{"compound": "AlB2-type yttrium disilicide (21-30) surface", "method": "DFT (LDA)", "work function Φ [eV]": 4.2, "measured": "YSi2 (phase not stated): work function = 3 eV"}